Simulation summary

Task: estimate the rVV10 result for AgP2F12 [P-1].
Answer: E_f -2.3 eV/atom

Q: What does SG4 give for Sc2Ni6Si(0001) surface [P-3m1] (5.3 Å thick) (remark: doubtful: it includes the strain energy of another functional's geometry)?
A: The surface energy σ is 1.8 J/m^2.

Q: What does DFT (r2SCAN) give for a strontium atom occupying a calcium lattice site (Sr_Ca) in ordered Ba0.5Ca0.5 [R-3m] (substituted fraction x = 1/16)?
A: The lattice parameter along the a axis is 4.197 Å, the c is 20.99 Å, the average distance from the dopant site to its 12 nearest neighbors is 4.280 Å and the relative change in volume per atom is 0.966 %.

Task: estimate the hybrid DFT (HSE06) result for the (110) surface of LaY3In2 [Pmc21] (9.3 Å film).
Answer: calculated energy band gap 0.0 eV

Q: What does r²SCAN+D3(BJ)-ATM give for a neutral missing gold atom (V_Au) (site 1 of 4) in Pd3Au8 [C2/m] (in the gold-rich limit, using a cell of 33 atoms) (remark: doubtful: it includes the strain energy of another functional's geometry)?
A: The ΔEf is 1.0 eV.

Q: What does BEEF-vdW give for a neutral In vacancy (next to 1 N) in In5NAs4 [I-4] (30-atom cell, from the pure elements) (remark: doubtful: it includes the strain energy of another functional's geometry)?
A: The ΔEf is 2.8 eV.

Task: estimate the hybrid DFT (HSE06) result for the neutral cesium self-interstitial (Cs_i) in CsRbHCl [R3m] (periodic cell with 28 atoms).
Answer: calculated largest energy gap near the Fermi level 3.159 eV, calculated energy separation between the highest filled and lowest empty states 0.615 eV, total magnetic moment per cell 1 Bohr magnetons and highest spin moment of any atom 0.028 Bohr magnetons

Q: What does DFT (r2SCAN) give for Ca3RhCu(100) surface [Pmmn] (12.6 Å thick) (remark: doubtful)?
A: The DOS within ~0.2 eV of EF is 0.557 states/eV per atom.